Calculated properties

| compound | functional | remark | thermodynamic threshold energy at 0 K [eV] |
|---|---|---|---|
| gas-phase dissociative ionization e⁻ + Ge(OEt)4 → Ge(OEt)3⁺ + OEt + 2 e⁻ | ωB97M-V//ωB97X-D3(BJ) | not checked against measurements; a structure keeps a stray imaginary mode | 10.62 |